DFT results

Compound & Space group & Case & Theory & Result \\
\hline
Pd$_{2}$CuAl & I4/mmm & (112) slab & r2SCAN & specific surface energy 1.6 J/m² \\
Ru2Ir3B3 & P63/mmc & (10-10) surface & r2SCAN & specific surface energy 2.5 J/m² \\
Hf$_{5}$Tl$_{2}$B$_{8}$ & P-6m2 & - & r2SCAN & ρ 12.05 g/cm^3; signed distance to the hull of all other phases (positive above) 22 meV per atom; cohesive energy (E$_{coh}$) 6.54 eV per atom; total DOS at the Fermi energy 0.20 per eV per atom \\
LuIr$_{4}$B$_{4}$ & P2/c & (10-1) slab & RPBE & RPBE adsorption energy of C 2.46 eV \\
LiBa$_{2}$Mg$_{2}$Al$_{5}$N$_{8}$ & P-1 & - & HSE06 & calculated E$_{gap}$ 3.6 eV \\
HgZn4BeTe6 & C222 & - & r2SCAN+rVV10 & magnetization M 0.0 Bohr magnetons per atom \\
In$_{2}$WO$_{4}$ & Fd-3m & - & r2SCAN & magnetization M 0.0 Bohr magnetons per atom \\
inverse perovskite Sc$_{3}$InN & - & - & r2SCAN & modulus of elasticity in shear 89.2 GPa; elastic modulus 212 GPa \\
ScPd$_{2}$ & I4/mmm & (103) slab & r2SCAN & specific surface energy 1.4 J/m² \\
La$_{3}$AsN & Cmcm & - & r2SCAN & ρ 6.68 g/cm^3; signed distance to the hull of all other phases (positive above) 50 meV per atom; cohesive energy (E$_{coh}$) 5.20 eV per atom; total DOS at the Fermi energy 0.49 per eV per atom \\
ThNH & P4/nmm & (001) slab & r2SCAN & ionization potential 5.5 eV \\
MgHfAs$_{2}$ & R-3m & - & PBEsol & magnetization M 0.0 Bohr magnetons per atom \\